DFT results

[r²SCAN+rVV10] CdBeAl2Se5 (P1), neutral Cd vacancy: change in total cell magnetization due to one vacancy = 0.00 μ_B
[r2SCAN meta-GGA] Al3BAs4O16 (I-4), neutral O vacancy (VO): change in total cell magnetization due to one vacancy = 0.00 μ_B
[DFT (PBE)] TiPt3 (Pmmn), neutral Ti vacancy (VTi): change in total cell magnetization due to one vacancy = 0.00 μ_B
[r2SCAN meta-GGA] Sr5La7Cu12O36 (C2), neutral O vacancy (VO): change in total cell magnetization due to one vacancy = 0.00 μ_B
[r²SCAN+U] alpha-NaFeO2 (R-3m), neutral O vacancy: change in total cell magnetization due to one vacancy = 2 μ_B
[r²SCAN+U] Ba2CuFeO5 (Pmmm), neutral O vacancy: change in total cell magnetization due to one vacancy = -0.31 μ_B
[r2SCAN meta-GGA] CsSr2Nb3O10 (P4/mmm), neutral O vacancy (VO): change in total cell magnetization due to one vacancy = 0.04 μ_B
[r2SCAN meta-GGA] monocalcium aluminate (P21/m), neutral Ca vacancy (VCa): change in total cell magnetization due to one vacancy = 0.00 μ_B
[r²SCAN+rVV10] SnMo6Se8 (R-3), neutral Se vacancy: change in total cell magnetization due to one vacancy = 0.00 μ_B
[r2SCAN meta-GGA] ilmenite-type sodium bismuthate(V), neutral O vacancy (VO): change in total cell magnetization due to one vacancy = 0.00 μ_B
[r2SCAN meta-GGA] pure-silica chabazite (silicon dioxide), neutral Si vacancy (VSi): change in total cell magnetization due to one vacancy = 0.00 μ_B
[r2SCAN meta-GGA] KSrBi2O6 (P21/m), neutral O vacancy (VO): change in total cell magnetization due to one vacancy = 0.00 μ_B
[r2SCAN meta-GGA] CrVO5 (Cm), neutral O vacancy: change in total cell magnetization due to one vacancy = 2 μ_B
[r²SCAN+rVV10] Ac3SbSe3 (Cc), neutral Se vacancy (VSe): change in total cell magnetization due to one vacancy = 0.00 μ_B
[r2SCAN meta-GGA] sinhalite (MgAlBO4), neutral Mg vacancy (VMg): change in total cell magnetization due to one vacancy = 2 μ_B
[r2SCAN meta-GGA] BeAl2O4 (Pnma), neutral Al vacancy: change in total cell magnetization due to one vacancy = 3 μ_B